Calculated properties

When Ga5Al3Sb8 (Amm2) is calculated with r²SCAN (remark: doubtful), the m_e* is 0.06 mₑ. We ran TASK on InCu3SrTe4 (Ama2) and found that its m_e* is 0.54 mₑ.